DFT results

4H-silicon carbide, nearest-neighbor Be_Si–S_C pair, 4H polytype, charge +1, spin 1/2, on the hexagonal site of Si and the quasi-cubic site of C, about C1 symmetry, nucleus: S with 1 Be at 2.09 Å and 3 Si at 2.17 to 2.19 Å, part of the defect, 3.08 Å from the atom with the most spin; DFT-HSE06 (remark: the isotropic part lacks core polarization); principal ³³S hyperfine value (smallest in size) 1.23 MHz; principal ³³S hyperfine value (middle in size) 1.35 MHz; principal ³³S hyperfine value (largest in size) 10.9 MHz